DFT-PBEsol predicts that the (11-20) surface of Co2AgAl (P-6m2) (5.3 Å film) has a surface energy of 1.71 J/m2.
SOGGA gives the (11-20) surface of CaNbB4 (P6/mmm) (7.7 Å film) (remark: doubtful: it includes the strain energy of another functional's geometry) a surface energy of 2.91 J/m2.
DFT-PBEsol gives Ga$_{4}$CuPt(101) surface (P4/mmm) (film 13.5 angstroms in thickness) a surface energy of 1.05 J/m2.
PET-MAD-S 1.6 (machine-learned potential) gives Pd$_{2}$Sr$_{3}$As$_{3}$(010) surface (Cmcm) (film 11.2 angstroms in thickness) a surface energy of 0.62 J/m2.
PET-OMat-S (machine-learned potential) gives AuYSrSe$_{3}$(010) surface (P2$_{1}$/m) (film 4.1 angstroms in thickness) a surface energy of 0.44 J/m2.
r²SCAN+D3(BJ)-ATM predicts that Cu$_{5}$Ag$_{2}$(11$\bar{2}$0) surface (R$\bar{3}$m) (film 6.7 angstroms in thickness) has a surface energy of 1.53 J/m2.
PET-MAD-S 1.6 (machine-learned potential) gives the (101) surface of Zr4PtSi (P4/mcc) (4.2 Å film) a surface energy of 1.84 J/m2.
DFT-r2SCAN gives VSiSb(100) surface (P4/nmm) (film 8.8 angstroms in thickness) a surface energy of 1.51 J/m2.
DFT-r2SCAN gives the (100) surface plane of magnesium selenite (MgSeO$_{3}$) (Pnma) (film 8.8 angstroms in thickness) a surface energy of 0.69 J/m2.
DFT-r2SCAN gives the (10-10) surface of LaNiIn (P-62m) (19.2 Å film) a surface energy of 1.14 J/m2.
DFT-r2SCAN predicts that MnBa$_{3}$Sb$_{2}$O$_{6}$(10$\bar{1}$0) surface (P$\bar{3}$m1) (film 15.0 angstroms in thickness) (remark: doubtful: this method may have relaxed the cell to another structure than the given one) has a surface energy of 0.62 J/m2.
DFT-PBEsol predicts that Au$_{5}$Pd$_{6}$Fe(010) surface (Cmmm) (film 17.9 angstroms in thickness) has a surface energy of 1.54 J/m2.
DFT-PBEsol gives Sr$_{2}$AsI(11$\bar{2}$0) surface (R$\bar{3}$m) (film 4.6 angstroms in thickness) a surface energy of 0.57 J/m2.
TM gives Ga$_{2}$ZnIr$_{3}$(110) surface (P4/mmm) (film 6.4 angstroms in thickness) (remark: doubtful: it includes the strain energy of another functional's geometry) a surface energy of 2.22 J/m2.
r²SCAN+rVV10 gives the (010) surface plane of magnesium cyanamide (MgCN$_{2}$) (Pnma) (film 6.5 angstroms in thickness) a surface energy of 0.91 J/m2.
PET-OMAD-S (machine-learned potential) predicts that the (001) surface of Pt7Ag4 (C2/m) (6.7 Å film) has a surface energy of 1.68 J/m2.
DFT-r2SCAN gives PtZr$_{2}$Mg(110) surface (P4mm) (film 7.0 angstroms in thickness) a surface energy of 1.57 J/m2.
DFT-HSE06 gives NH$_{4}$At(110) surface (P$\bar{4}$3m) (film 12.3 angstroms in thickness) a surface energy of 0.12 J/m2.
SevenNet-0 (machine-learned potential) predicts that β-tungsten monoboride(100) surface (film 9.5 angstroms in thickness) has a surface energy of 2.85 J/m2.
PET-OMat-S (machine-learned potential) gives the (110) surface of Ba5Sr4Mg (P4/mmm) (12.3 Å film) a surface energy of 0.26 J/m2.
PET-MAD-S 1.6 (machine-learned potential) gives the (100) surface of TaCu (P4/nmm) (11.1 Å film) a surface energy of 2.48 J/m2.
DFT-r2SCAN predicts that Nb$_{2}$Si(101) surface (I4/mcm) (film 9.8 angstroms in thickness) has a surface energy of 2.50 J/m2.
DFT-HSE06 gives the (010) surface of Sc4CP2 (Pbam) (5.2 Å film) (remark: doubtful: it includes the strain energy of another functional's geometry) a surface energy of 1.71 J/m2.
HISS gives CuTiHf(110) surface (P4/nmm) (film 6.5 angstroms in thickness) (remark: doubtful: it includes the strain energy of another functional's geometry) a surface energy of 2.24 J/m2.
DFT-PBEsol predicts that the (010) surface of Sr2Ag (C2/m) (8.6 Å film) has a surface energy of 0.55 J/m2.
DFT-HSE06 gives AlIrTcTa(110) surface (F$\bar{4}$3m) (film 10.9 angstroms in thickness) (remark: doubtful: it includes the strain energy of another functional's geometry) a surface energy of 3.16 J/m2.
mBEEF predicts that Sc$_{2}$SbS(11$\bar{2}$0) surface (R3m) (film 7.4 angstroms in thickness) (remark: doubtful: it includes the strain energy of another functional's geometry) has a surface energy of 0.90 J/m2.
DFT-r2SCAN gives MoTaHf$_{2}$Si$_{2}$(100) surface (Pmn2$_{1}$) (film 3.5 angstroms in thickness) a surface energy of 2.62 J/m2.
DFT (LDA) predicts that PdIr$_{8}$(110) surface (I4/mmm) (film 11.5 angstroms in thickness) (remark: doubtful: it includes the strain energy of another functional's geometry) has a surface energy of 3.92 J/m2.
DFT-PBEsol gives Cu$_{3}$Ag(100) surface (P4/nmm) (film 8.2 angstroms in thickness) a surface energy of 1.58 J/m2.
DFT-r2SCAN predicts that Zr$_{4}$HfC$_{4}$(100) surface (I4/m) (film 11.1 angstroms in thickness) has a surface energy of 2.31 J/m2.
r²SCAN+D3(BJ)-ATM predicts that the (100) surface of Nb3Rh7 (C2/m) (13.7 Å film) has a surface energy of 2.75 J/m2.